Formula; Symmetry; Case; Theory; Surface energy γ [J m-2]
IrCo2Ag(11-20) surface; R-3m; film thickness 5.3 Å; PET-OMat-S (machine-learned potential); 1.80